Calculated properties

Crystal, Symmetry, Case, Theory, Result
NbSi2, P3_112, "Ge atom occupying a Si lattice site, 1 out of 18", r2SCAN meta-GGA, mean density of states in a window of roughly ±0.4 eV centred on E_F 0.302 states/eV per atom
HfTiN, Pmn2_1, -, PET-OMat-S (machine-learned potential), G_Hill 106.0 GPa; modulus of elasticity (Hill average) 267.5 GPa